Simulation summary

Q: What does r²SCAN+rVV10 with HSE06 band edges give for C2/m NiPS3 (001) covered by I4/mmm In (101) (remark: this method failed a lab check: a barrier's change between two metals on one substrate)?
A: The φBn is 0.96 eV and the φBp is 2.04 eV.

Q: What does r²SCAN+rVV10 with HSE06 band edges give for a C2/m As2Te3 (001)/Pbca PdS2 (001) junction?
A: The VBO (As2Te3 relative to PdS2) is 0.35 eV and the CBO (As2Te3 relative to PdS2) is 0.11 eV.

Q: What does a dielectric-dependent hybrid + spin-orbit coupling give for the Pb0.5Ba0.5HfO3/BaZrO3 heterojunction, (001) orientation, at the in-plane lattice constant of BaZrO3?
A: The VBO (Pb0.5Ba0.5HfO3 relative to BaZrO3) is 0.460 eV, the computed Eg(Ba0.5Pb0.5HfO3) is 4.457 eV and the computed Eg(BaZrO3) is 5.163 eV.

Q: What does r²SCAN with HSE06 band edges give for NbH2 on BP(110) (remark: this method failed its lab check)?
A: The φBn is 1.26 eV and the φBp is 0.69 eV.

Q: What does r²SCAN+rVV10 with HSE06 band edges give for a Pnma PbBr2 (100)/Pnma SrIn2O4 (001) junction?
A: The VBO (PbBr2 relative to SrIn2O4) is 0.04 eV.

Task: estimate the r²SCAN+rVV10 result for I4/mmm Pt2Si (101) on a Fm-3m Au (100) substrate.
Answer: work of separation 2.25 J/m², shortest film–substrate distance 2.57 Å and ΔΦ (Pt2Si relative to Au) -0.11 eV

Task: estimate the DFT-r2SCAN result for a film of Sc on Si (100).
Answer: interfacial energy σ -2.00 J/m²

Q: What does r²SCAN+rVV10 give for Fm-3m Ni (111) on a Fm-3m NaI (110) substrate (remark: this method failed a lab check: work of separation)?
A: The work of separation is 0.69 J/m².